When the reaction [C4H10O3P]H* + Hf(NEtMe)4 → [C4H10O3P]Hf(NEtMe)3* + HNEtMe (Hf(NEtMe)4 = tetrakis(ethylmethylamido)hafnium) at a full inhibitor layer of butylphosphonic acid (bound by BuPO3H2 → PC4H10O3* + ½ H2; 5.4 per nm²) on bare tungsten(110) (supercell area 1.48 nm², p$_{gas}$ = 10 Pa) is calculated with transition-state theory on r²SCAN+rVV10 (remark: not checked against measurements; from a constrained structure, not a true saddle; the final products' energy is unknown; with estimated vibrations), the log10 of the net rate per site in s⁻¹ at 150 °C, ignoring competing reactions is -67.7, the log10 of the net rate per site in s⁻¹ at 250 °C, ignoring competing reactions is -56.2 and the log10 of the net rate per site in s⁻¹ at 350 °C, ignoring competing reactions is -48.3.
When gaseous ScH (name: scandium monohydride) is calculated with ωB97X-D3(BJ) (remark: a ground state's spin is unsure), the zero-point energy correction is 0.094 eV and the harmonic vibrational wavenumber is 1522 cm-1.
We ran LDA on r²SCAN+rVV10 geometries on ferroelectric t-BaTiO$_{3}$(001) (P4mm) between (001)-oriented aluminum plates with no voltage across them (17 cation planes thick, ending in BaO, fcc Al strained to fit the film, abrupt single-domain model) (remark: not checked against measurements; an electrode reconstructed; sensitive to spin; carriers spilled into the film in r2SCAN+rVV10, so barriers and fields reflect a pinned band edge, not the interface; rough, as the potential in the film isn't linear) and found that its normal component of the electric field within the film (negative if directed against the polarisation) is 0.0 MV/cm.
When a free-standing ZrO$_{2}$ slab (parent phase: antipolar orthorhombic Pbca, orientation: (001), cation layers: 2) (indices based on a 10.1 × 5.3 × 5.1 Å unit cell, bare surfaces) is calculated with PBEsol on r²SCAN+rVV10 geometries (remark: not checked against measurements), the total energy of the corresponding bulk phase relative to the bulk m-phase (P21/c) is 41.0 meV per cation.
We ran DD-PBE0 on HSE06 geometries on a carbon dopant on an oxygen site (C$_{O}$) in polar orthorhombic HfO$_{2}$ (No. 29) (charge +3, spin 1/2, on the O site with 4 Hf at a mean 2.18 Å, about C1 symmetry, nucleus: Hf with 6 O at 2.05 to 2.18 Å and 1 C at 2.35 Å, 2.35 Å from the atom with the most spin) (remark: the electron may be partly the host's own; the isotropic part lacks core polarization) and found that its ¹⁷⁷Hf isotropic hyperfine parameter a$_{iso}$ is 5.42 MHz and its axial part (A∥ − A$_{iso}$)/2 of the ¹⁷⁷Hf hyperfine tensor is 4.30 MHz.
When an O atom (bonded to 2 In and 2 Zn; 3.49 Å from the defect) at an O vacancy holding one H (charge +1; as H on metal; the missing O was bonded to 3 In and 1 Zn; nearest metals Zn at 1.8 Å, In at 2.2 Å, In at 2.4 Å, In at 2.6 Å and In at 3.2 Å) in In-Ga-Zn oxide (amorphous, 2:1:2 metal atomic ratio) is calculated with HSE06 on r²SCAN geometries (remark: such values missed their lab check; a learned potential made the glass), the ¹⁷O C_Q is 3.89 MHz.
When the reaction Ta(N(CH3)2)3* → Ta(N(CH3)2)2* + N(CH3)2* on N-terminated ε-TaN(10-11) is calculated with rev-vdW-DF2, the transition-state Ta–N bond length for the bond being broken is 2.78 angstrom, the modulus of the imaginary harmonic frequency of the transition structure on a rigid slab is 118 cm-1, the q$_{ads}$(TS), net Bader charge is 0.26 e and the ZPE correction to E$_{a}$,fwd is -0.03 eV.
When the removal of one surface atom as AlCl3(g) on OH-terminated a-Al$_{2}$O$_{3}$ with 7.2 HCl/nm² adsorbed (rearranged structure) (surface unit cell of 1.11 nm²) is calculated with rev-vdW-DF2//r²SCAN+rVV10 (remark: not checked against measurements; a rebuilt layer, which a real surface needn't reach; an upper bound; one patch of a glass that a learned potential made), the removal energy at the easiest site found, with any ligands taken from the surface is 2.27 eV.
We ran ωB97M-V/SMD//B3LYP-D4 on the wet-etch step in which HF in water breaks the Sn-O bond of the SnO$_{2}$ cluster model Sn(OH)$_{3}$-OSn(OH)$_{3}$ (1 further explicit water, etchant at 1 mol/L, a path on which the metal first binds the new group) (remark: this method missed its lab check; the change with temperature is unreliable; the metal has fewer neighbors than in many solids, so may react far more easily than its film; the metal may hold too few waters; ωB97M-V's barriers on metals are below measured ones; forms with a further bridge, which can be much lower, were left out) and found that its Gibbs free energy barrier at 80 °C (largest rise from the reactants or any preceding minimum) is 55.0 kJ/mol and its log₁₀(k$_{TST}$/s⁻¹) per bond (80 °C, [etchant] = 1 M) is 4.7.
When the amidinate species RuO(Me-amd) adsorbed on a (10$\bar{1}$1)-oriented ruthenium surface (Me-amd: N,N'-dimethylacetamidinate) is calculated with RPBE//rev-vdW-DF2 (remark: the same calculation in rev-vdW-DF2 missed its lab check), the formation energy (reference states: Ru(s), CH$_{4}$(g), NH$_{3}$(g), H$_{2}$O(g), H$_{2}$(g)) is 5.41 eV.
We ran LAK on r²SCAN geometries on a Ga atom (bonded to 4 O; 2.67 Å from the defect) at interstitial H (charge -1; as H on metal; nearest metals Ga at 1.6 Å, Zn at 2.5 Å, Ga at 2.7 Å, In at 2.9 Å and In at 3.3 Å) in In-Ga-Zn oxide (amorphous, 1:4:1 metal atomic ratio) (remark: such values missed their lab check; a learned potential made the glass; usually not the lowest form at this charge) and found that its NQCC C_Q for Ga-71 is 21.3 MHz.
When manganese diffusion via vacancies in cubic Al$_{3}$Sc (No. 221) (Al-site substitutional–vacancy pair, vacancy also on the Al site) is calculated with optB86b-vdW on r²SCAN geometries (remark: not checked against measurements), the impurity–vacancy binding energy (positive if attractive) is -0.08 eV.
We ran optB88-vdW//rev-vdW-DF2 on adsorbed SiHCl$_{2}$ on tetragonal MoSi$_{2}$(112) (Si termination, Si precoverage 16.9 nm⁻²) (1.24 nm² surface supercell) (remark: the same calculation in rev-vdW-DF2 missed its lab check on clean surfaces; the surface itself rearranges; the layer rearranges into a lower form than its reference; an adsorbed state may be short-lived; the layer has a lower arrangement that the search missed) and found that its adsorption energy relative to that on the clean surface (positive = destabilized) is 0.02 eV.
When C$_{4}$H$_{8}$NO$_{4}$⁺ in aqueous solution (singlet, protonated at amine N and carboxyl O ×2; ligand, in any protonation state: L-aspartate) is calculated with ωB97M-V/SMD//B3LYP-D4 with no outer waters, the IAO charge on the most negative donor atom is -0.59 e and the most positive IAO partial charge among the hydrogen atoms is 0.442 e.
We ran scalar-relativistic ωB97M-V on a free pair of neutral scandium and indium atoms (lowest electronic state found, head-on collision, vs. center-of-mass energy) (remark: not checked against measurements) and found that its distance of closest approach at 1000 eV is 0.603 angstrom and its distance of closest approach at 3000 eV is 0.4131 angstrom.
When Cr on Si's site in α-quartz SiO2 (P3221) (charge +1, spin 1/2, about C2 symmetry, nucleus: Cr with 4 O at 1.67 to 1.68 Å, part of the defect and with the most spin) is calculated with HSE06 (remark: transition-metal guests' couplings missed their lab check; the orbital term is left out, and may be large), the weakest principal component of the chromium-53 hyperfine interaction is -25.6 MHz, the intermediate-magnitude principal value of the ⁵³Cr hyperfine tensor is 37.4 MHz, the strongest principal component of the chromium-53 hyperfine interaction is 57.9 MHz and the core-polarization contribution to the ⁵³Cr isotropic hyperfine constant is 50.2 MHz.